Calculated properties

InY3Al2N6 in P3m1; DFT-LDA; electron band mass: 0.22 m_e
AgBiO2 in P4mm; r2SCAN meta-GGA; calculated band gap: 0.18 eV
Zn4SSe2Te in Pmm2; AM05; calculated band gap: 1.14 eV
LiAgTaNbO6 in R3, +2% uniaxial strain along [1-100]; PW91 (remark: doubtful); hole eff. mass (directional harmonic avg.): 1.805 m_e